| crystal | symmetry | case | experiment | functional | result |
|---|---|---|---|---|---|
| K3Sb2Cl9 | P321 | - | - | MACE-MPA-0 (machine-learned potential) | V/N 34 Å^3/atom |
| 6H-SiC | P63mc | +2.4% (11-20) biaxial strain | unstrained SiC (6H, P63mc): hole mass 1 m_e | r²SCAN+D4 | hole conductivity effective mass (directional harmonic mean) 0.608 m_0 |